Simulation summary

single Co atom on a pristine 2D InSe sheet, one monolayer thick and freestanding (TS for passing through the sheet) was studied in r2SCAN+rVV10, where its deformation energy of the sheet equals 1.19 eV. Ca adatom on free-standing 1H-MoS$_2$ monolayer with a θ = 21.8° 5-7 tilt GB featuring S-S bonds (TS for passing through the sheet) was studied in r2SCAN+rVV10, where its deformation energy of the sheet equals 3.42 eV.